Computed values

post-perovskite SnCaO₃ was studied in r²SCAN, where its wavenumber of the lowest-lying optical phonon at the Brillouin zone centre (negative if imaginary) equals 90.14 1/cm, its mean electronic dielectric constant ε∞ equals 3.917 and its long-wavelength index of refraction (isotropic average) equals 1.979. Within SOGGA, ZnHg2S3 [Cc] (remark: doubtful: the gap is so narrow that the bands may be crossed or inverted) is found to have a computed Eg of 0.1 eV.